First-principles data

| crystal | symmetry | method | result |
|---|---|---|---|
| Rb2Fe2Br7 | P1 | r2SCAN+U+rVV10 | electrons per atom (filled shells, Rb 4p) 6.0; band centre from the valence band top (filled shells, Rb 4p) -10.00 eV; electrons per atom (filled shells, Fe 3d) 6.1; band centre from the valence band top (filled shells, Fe 3d) -5.01 eV; electrons per atom (filled shells, Br 4p) 5.6; band centre from the valence band top (filled shells, Br 4p) -2.25 eV |
| C₂₈H₂₈Cu₂I₂N₆S₂ | P1̄, triclinic | r2SCAN+rVV10 | electrons per atom (filled shells, C 2p) 2.7; band centre from the valence band top (filled shells, C 2p) -6.21 eV; electrons per atom (filled shells, S 3p) 3.8; band centre from the valence band top (filled shells, S 3p) -3.79 eV; electrons per atom (filled shells, I 5p) 5.6; band centre from the valence band top (filled shells, I 5p) -2.09 eV |